B1 ytterbium telluride
functional: r²SCAN+rVV10
magnetization M: 0.00 μB/atom

LiMo2N3 [R-3m]
functional: DFT (PBEsol)
incompressibility: 217 GPa

MgZn7Pd2O10 [Pmm2]
functional: DD-r²SCANH with spin-orbit coupling
theoretical bandgap: 2.40 eV

Ba2HfNbO5N [P4mm]
functional: HSE06 hybrid DFT
magnetization M: 0.00 μB/atom

La2AcPo3 [P-3m1]
functional: r2SCAN meta-GGA
shear elastic modulus: 17 GPa
Young's modulus: 45 GPa

Zn2BeSe2Br2 [P-421m]
functional: HSE06 hybrid DFT
mean atomic volume: 32.8 Å³ per atom

Pb3GeTe4 [I-43m]
functional: HSE06 hybrid DFT
theoretical bandgap: 1.17 eV

Nb6InSb [Pm-3]
functional: linear response in PBEsol, with spin-orbit coupling
electron-phonon coupling constant λ including spin-orbit coupling: 1.17